{"formula": "MoCu3RuNi3", "sg": "Pmm2", "xc": "DFT (PBEsol)", "average DOS within approximately ±0.4 eV of the Fermi level [states/eV per atom]": 1.119}
{"formula": "Ba3Fe2GeO9", "sg": "P-3m1", "xc": "hybrid DFT (HSE06)", "remark": "doubtful", "average DOS within approximately ±0.4 eV of the Fermi level [states/eV per atom]": 0.141}
{"formula": "CoNi5Cu10", "sg": "Cmmm", "xc": "DFT (r2SCAN)", "average DOS within approximately ±0.4 eV of the Fermi level [states/eV per atom]": 0.861, "spin polarization P close to the Fermi level [%]": -34.63, "largest atomic spin magnetic moment [μB]": 1.987}
{"formula": "rhombohedral Cr3TaS8", "sg": "R-3m", "case": "spins up-up-down", "xc": "PBEsol+SOC", "average DOS within approximately ±0.4 eV of the Fermi level [states/eV per atom]": 0.613, "largest atomic spin magnetic moment [μB]": 2.212, "largest absolute orbital contribution to an atom's magnetic moment [μB]": 0.029, "E − E(FM start) [meV per Cr atom]": 37.47}
{"formula": "TiMo3SSe7", "sg": "Cm", "xc": "rev-vdW-DF2", "average DOS within approximately ±0.4 eV of the Fermi level [states/eV per atom]": 0.391}
{"formula": "orthorhombic Al4ScCa", "sg": "Pmma", "xc": "DFT (LDA)", "average DOS within approximately ±0.4 eV of the Fermi level [states/eV per atom]": 0.529}
{"formula": "TaNb2TiCo8", "sg": "P3m1", "xc": "DFT (PBEsol)", "average DOS within approximately ±0.4 eV of the Fermi level [states/eV per atom]": 1.420, "spin polarization P close to the Fermi level [%]": -7.29, "isotropic shear modulus μ (Hill approximation) [GPa]": 103.5, "polycrystalline Young's modulus (Hill) [GPa]": 272.4, "C11 [GPa]": 411.2, "C12 [GPa]": 153.3}
{"formula": "Mn5Te4", "sg": "I4/m", "case": "spins alternating (001) planes", "xc": "DFT (r2SCAN)", "average DOS within approximately ±0.4 eV of the Fermi level [states/eV per atom]": 0.438, "largest atomic spin magnetic moment [μB]": 4.180, "energy referenced to the solution from a ferromagnetic initial guess [meV per Mn atom]": -62.81}